Calculated properties

Crystal & Symmetry & Functional & Result \\
\hline
SrEu2NpO6 & C2/m, no. 12 & r2SCAN & net magnetic moment 0.00 μB/atom \\
VMnIrGa & I-4m2, no. 119 & r2SCAN & mean interband ε2 from 800 to 2500 nm 39 \\